MgLaPd4In2 (R-3m), (11-20) surface, 6.8 Å film | HSE06 (remark: doubtful: it includes the strain energy of another functional's geometry) | specific surface energy 1.05 J/m2
Pt3Pd2, (110) film, about 8 Å thick ({100} on the underlying cubic axes) | HISS | computed VBM–CBM gap 0.00 eV
Fe2B (I4/mcm), (100) surface, 7.5 Å film | PBEsol | density of states within about 0.2 eV of the Fermi energy 0.873 states/eV per atom | electron spin polarization in an energy window around EF -25.45 % | largest local magnetic moment (spin contribution) 2.449 μ_B
YTa₃N₆ (P2₁/m), P_N (site 1 of 6), 4.17% P-doped | RS-DDH+SOC | computed largest gap near EF 0.839 eV | computed ε(lowest unoccupied) − ε(highest occupied) 0.839 eV
Sr3Sn5 (Cmcm) | HSE06 | density of states within about 0.4 eV of the Fermi energy 0.346 states/eV per atom
Y₂LuAlO₆ (R-3), neutral V_Y, 30-atom simulation cell, with respect to the elemental phases | SevenNet-l3i5 (machine-learned potential) | defect formation energy 11.29 eV
Mg₂Zn₃Se₃Te₂ (Cm) | r²SCAN | length of lattice vector a 14.01 angstrom | b lattice parameter 4.211 angstrom | cell length c 10.37 angstrom
FePdP (P4/nmm), (100) surface, 5.4 Å film | SevenNet-l3i5 (machine-learned potential) | specific surface energy 1.54 J/m2
La₃Pt₂Zn₄ (C2/m), Cu_Pt, 1 in every 6 substituted | PBEsol | density of states within about 0.4 eV of the Fermi energy 0.718 states/eV per atom
Mg₁₄MnGa (P-6m2), neutral Mn_Mg (next to 12 Mg), supercell of 48 atoms | HSE12 | net spin magnetic moment per cell 18.06 μ_B | largest local magnetic moment (spin contribution) 4.709 μ_B
ZrNbGa (P4/nmm), (1 0 0) face, 9.6 Å thin film | PBEsol | E_vac − EF 3.79 eV
indium(III) phosphide, (1 1 0) face, 14.5 Å thin film | HSE06 | specific surface energy 0.69 J/m2 [expt.: surface energy = 0.86 J/m² (single crystal, (110) face, indentation bend fracture)]